First-principles data

* Ca₂MgCu₃Sn₄ (C222), hafnium on the calcium site, 1 of 6 replaced: DFT (LDA) density of electronic states g(E) within roughly 0.4 eV on either side of the Fermi level 0.344 states/eV per atom
* Zr₂TaNbTe₈ (P3̄m1), bismuth on the tellurium site (site 1 of 4), 1 of 24 replaced: vdW-DF-C09 density of electronic states g(E) within roughly 0.4 eV on either side of the Fermi level 0.527 states/eV per atom
* MoN (molybdenum mononitride) (P31c), copper on the molybdenum site (site 1 of 2), 1 of 16 replaced: DFT-r2SCAN density of electronic states g(E) within roughly 0.4 eV on either side of the Fermi level 0.401 states/eV per atom
* Nb₂RuCo₃ (P6₃/mmc): r²SCAN+rVV10 density of electronic states g(E) within roughly 0.4 eV on either side of the Fermi level 1.141 states/eV per atom, spin polarization around the Fermi energy -14.58 %, max. atomic spin moment m_s 1.568 μ_B
* WIrRh₂ (Amm2), niobium on the tungsten site (site 2 of 2), 1 of 8 replaced: SCAN+rVV10 density of electronic states g(E) within roughly 0.4 eV on either side of the Fermi level 0.596 states/eV per atom
* HfRh₄Ga₃ (P4/mmm), neutral gallium vacancy defect (site 3 of 3), 32-atom supercell: HSEsol density of electronic states g(E) within roughly 0.4 eV on either side of the Fermi level 0.221 states/eV per atom
* Zr₃GeN (Cmcm), hafnium on the zirconium site (14-fold site), 1 of 18 replaced: DFT-PBEsol density of electronic states g(E) within roughly 0.4 eV on either side of the Fermi level 0.468 states/eV per atom
* Yb2Ni12As7 (P-6): DFT-r2SCAN (remark: doubtful) density of electronic states g(E) within roughly 0.4 eV on either side of the Fermi level 1.256 states/eV per atom
* Nb₆GaGe (Pm3̄): DFT-r2SCAN density of electronic states g(E) within roughly 0.4 eV on either side of the Fermi level 1.116 states/eV per atom, mixing energy relative to Nb₃Ge and Nb₃Ga in the Pm3̄n structure -0.104 meV per atom
* Ga₂SnBi₂ (I4/mmm), silver on the bismuth site, 1 of 10 replaced: DFT-HSE06 density of electronic states g(E) within roughly 0.4 eV on either side of the Fermi level 0.431 states/eV per atom
* Zr₅Ge₃ (P6₃/mcm): SG4 density of electronic states g(E) within roughly 0.4 eV on either side of the Fermi level 0.553 states/eV per atom
* Pd4Au3In2 (C2/m), neutral Au vacancy (next to 3 Au, 3 In and 6 Pd), 36-atom cell: DFT-r2SCAN density of electronic states g(E) within roughly 0.4 eV on either side of the Fermi level 0.347 states/eV per atom